Simulation summary

In2BP3 (space group P3m1) by PBEsol → crystal density 4.481 g/cm3, mean NN distance 2.258 Å, lattice parameter a 3.839 Å, lattice constant c 9.678 Å, average distance from the B site to its 4 nearest neighbors 2.202 Å
Pb2Fe3Mn3 (space group P-6m2) by LDA → net magnetic moment μ 1.3 μB/atom
Sr2HfTiO6 (space group P4/mmm) by PBE → CBM effective mass 0.62 m_e
NiPd (space group P-6m2), +0.75% biaxial strain in the (10-10) plane by PBE → DOS near E_F (about ±0.2 eV) 2.043 states/eV per atom, average Fermi velocity 1.961 10⁵ m/s, spin polarization around the Fermi energy -83.26 %, largest on-site spin moment 0.893 Bohr magnetons, elastic strain energy 1.153 meV/atom, average in-plane stress (tensile positive) 1.794 GPa
ScAlN2 (space group Pna21), -1.5% biaxial strain in the (100) plane by PBEsol → lattice parameter a 5.910 Å, b-axis lattice constant 6.747 Å, crystal density 3.530 g/cm3, mean NN distance 1.924 Å, shortest N nearest-neighbour distance 1.865 Å, d_max from N to its first coordination shell 2.166 Å
InGaYN3 (space group P3m1) by MACE-MPA-0 (machine-learned potential) → elastic stiffness coefficient c11 234.6 GPa, elastic stiffness coefficient c12 127.5 GPa, elastic stiffness coefficient c13 83.04 GPa, elastic stiffness coefficient c33 271.4 GPa, elastic stiffness coefficient c44 -45.21 GPa
ScPb2TaS6 (space group Fm-3m) by PBE → calculated smallest valence-to-conduction band gap at the same k-point 0.185 eV
AlIn2Sc3N6 (space group P3m1) by PBEsol → CBM effective mass 0.37 m_e
Pb2RbPBr2 (space group P-6m2), -1% biaxial strain in the (0001) plane by PBE → average volume per atom 33 Å^3/atom
L12 InAg3 by r2SCAN (remark: without LO-TO splitting) → highest optical phonon frequency at Γ 147 1/cm
PtHfS4 (space group P2/m), -0.8% biaxial strain in the (001) plane by LDA (VWN) (remark: doubtful) → harmonic mean of the directional hole effective masses 0.564 m_e
YScSi2O7 (space group C2) by GW (G0W0@PBEsol) → calculated E_gap 7.5 eV